Calculated properties

Crystal & Space group & expt. & Functional & Result \\
\hline
PbPoO$_{3}$ & Pna2$_{1}$ & - & HSE06 with spin-orbit coupling & bandgap calculated using HSE06 with SOC 2.37 eV; HSE06 spin-splitting energy ΔE at the VBM 50 meV; HSE06 linear spin-splitting constant α$_{VBM}$ 0.50 eV Å; proportion of Rashba-type spin texture at the VB edge calculated with HSE06 59 %; HSE06 VB-edge uniaxial spin fraction 99 %; overall weight of one spin axis in the VB-edge spin texture with the HSE06 hybrid functional 99 % \\
BiSbAsTe3SI & R3m & - & HSE06 with spin-orbit coupling & bandgap calculated using HSE06 with SOC 0.37 eV; HSE06 spin-splitting energy ΔE at the VBM 168 meV; CBM spin splitting (HSE06) 268 meV; CBM k-linear spin-splitting strength (HSE06+SOC) 3.68 eV Å; proportion of Rashba-type spin texture at the CB edge calculated with HSE06 100 %; fraction of the CBM spin texture along a single axis (HSE06) 50 % \\
Rb$_{4}$Ba$_{3}$Bi(CO$_{3}$)$_{4}$SeF$_{3}$ & Pmm2 & - & HSE06 with spin-orbit coupling & bandgap calculated using HSE06 with SOC 0.33 eV; HSE06 spin-splitting energy ΔE at the VBM 438 meV; HSE06 linear spin-splitting constant α$_{VBM}$ 6.61 eV Å; proportion of Rashba-type spin texture at the VB edge calculated with HSE06 56 %; HSE06 VB-edge uniaxial spin fraction 100 %; overall weight of one spin axis in the VB-edge spin texture with the HSE06 hybrid functional 100 % \\
SrLa$_{2}$Ta$_{2}$O$_{3}$N$_{4}$ & Cmc2$_{1}$ & - & HSE06 with spin-orbit coupling & bandgap calculated using HSE06 with SOC 1.77 eV; HSE06 spin-splitting energy ΔE at the VBM 98 meV; CBM spin splitting (HSE06) 2 meV; CBM k-linear spin-splitting strength (HSE06+SOC) 0.16 eV Å; proportion of Rashba-type spin texture at the CB edge calculated with HSE06 45 %; fraction of the CBM spin texture along a single axis (HSE06) 100 % \\
CsBi(CO$_{3}$)$_{2}$ & P2$_{1}$ & - & HSE06 with spin-orbit coupling & bandgap calculated using HSE06 with SOC 4.64 eV; HSE06 spin-splitting energy ΔE at the VBM 5 meV; HSE06 linear spin-splitting constant α$_{VBM}$ 0.03 eV Å; proportion of Rashba-type spin texture at the VB edge calculated with HSE06 0.00 %; CBM spin splitting (HSE06) 543 meV; CBM k-linear spin-splitting strength (HSE06+SOC) 1.78 eV Å \\
CuAlTe2 & I-42d & band gap 2.06 eV (approximate) & HSE06 with spin-orbit coupling & bandgap calculated using HSE06 with SOC 2.05 eV; energy separation between the VBM and the split-off band in HSE06 0.703 eV; HSE06 spin-splitting energy ΔE at the VBM 0.000 meV; HSE06 linear spin-splitting constant α$_{VBM}$ 0.16 eV Å; proportion of Rashba-type spin texture at the VB edge calculated with HSE06 0.00 %; HSE06 VB-edge uniaxial spin fraction 50 % \\
PbAl9P9Te2S36 & P1 & - & HSE06 with spin-orbit coupling & bandgap calculated using HSE06 with SOC 1.22 eV; HSE06 spin-splitting energy ΔE at the VBM 20 meV; HSE06 linear spin-splitting constant α$_{VBM}$ 0.56 eV Å; proportion of Rashba-type spin texture at the VB edge calculated with HSE06 6 %; HSE06 VB-edge uniaxial spin fraction 99 %; overall weight of one spin axis in the VB-edge spin texture with the HSE06 hybrid functional 99 % \\
CaWON$_{2}$ & P3$_{2}$ & - & HSE06 with spin-orbit coupling & bandgap calculated using HSE06 with SOC 2.09 eV; HSE06 spin-splitting energy ΔE at the VBM 0.000 meV; HSE06 linear spin-splitting constant α$_{VBM}$ 0.06 eV Å; proportion of Rashba-type spin texture at the VB edge calculated with HSE06 3 %; HSE06 VB-edge uniaxial spin fraction 50 %; overall weight of one spin axis in the VB-edge spin texture with the HSE06 hybrid functional 50 % \\